LiInO2 (lithium indate) [R-3m] by HSE06 → magnetization M 0.00 μB per atom
Be4ZnTe5 [I-4m2] by HSE06 → computed direct band gap 2.63 eV
LaCaO2 [I41/amd] by r2SCAN, for the best-conducting or the mean polarisation → energy of the lowest-lying plasmon mode for the most conducting or the mean polarization 2.37 eV
Ni5SiO8 [F-43m] by r2SCAN+U → heat of formation -1.51 eV per atom
Bi2NaSb3O11 [Pn-3], (110) face by r2SCAN (remark: may be polar) → surface energy σ 1.23 J/m2
ordered ZnSn0.5Ge0.5N2 [Pc] by r2SCANh (remark: without LO-TO splitting) → highest Γ-point phonon frequency 751 cm^-1
GaKSi7Te12 [P1], temperature: 300 by r2SCAN → lattice contribution to the c-axis thermal conductivity at 300 K from Boltzmann transport theory at the r2SCAN level 0.32 W/(m·K)
Mn2BaOTe2 [Pmmn] by r2SCAN+rVV10 → V/N 27.3 Å³/atom
WMg6O8 [Cmmm] by r2SCAN with independent particles and G0W0's gap → independent-particle electronic dielectric constant 3.56, photovoltaic efficiency limit for an absorber thickness of 500 nm 2.6 %, optical absorption coefficient α at 589 nm 0.00 per μm
AlNi2Si3 [P-4m2], spin-orbit: if heavy by r2SCAN → ρ_ph(300 K) along the best-conducting direction (r2SCAN, SOC-corrected where applicable) 5.43 μΩ-cm, ρ_max/ρ_min over directions (r2SCAN, SOC-corrected where applicable) 1.02, r2SCAN Ziman electron-phonon resistivity at 77 K, SOC-corrected where applicable 0.44 μΩ-cm, phonon-limited TCR at 300 K (r2SCAN, including any SOC correction) 0.424 % per K, Drude momentum relaxation time of electrons at 300 K in r2SCAN, with any spin-orbit coupling correction included 23.8 fs, plasma frequency (r2SCAN, with any SOC correction) 6.13 eV
CuO (copper monoxide) [P42/m] by r2SCAN+U → calculated density 6.58 g/cm³, ΔE vs. competing phases 48 meV atom⁻¹; vs measured: CuO (tenorite, C2/c): density = 6.4 g/cm³
LiLuTi2O6 [Pmc21] by r2SCAN with the gap of HSE06, with independent particles → largest principal refractive index in the long-wavelength limit 2.20, WDD single-effective-oscillator energy E_o 8.2 eV